According to PBEsol+DMFT, A15 Mo3Ge has a largest long-lived d-shell local moment in the paramagnetic state of 0.055 Bohr magnetons, a largest equal-time local magnetic moment of any d shell of 1.749 Bohr magnetons and a ratio of the quasiparticle effective mass to the band mass of 1.101.
According to r2SCAN meta-GGA, RuTiO3 (#148) (remark: without LO-TO splitting) has a highest optical phonon frequency at Γ of 620 cm⁻¹.
At the HSE06 hybrid DFT level, spinel PbFe2O4 (remark: not the ground state) shows a Poisson's ratio from the Hill-averaged bulk and shear moduli of 0.425, a v_L (polycrystal) of 5.135 km s⁻¹, an isotropic aggregate V_S of 1.858 km s⁻¹ and a Debye temperature (elastic) of 266.9 K.
According to BEEF-vdW, VTi2Si2 (#127) (uniaxial strain ∥ [110]: -0.5%) has an average DOS within approximately ±0.2 eV of the Fermi level of 0.561 states/eV per atom, a strain energy per atom of 0.298 meV/atom and a uniaxial tensile stress (negative in compression) of -1.352 GPa.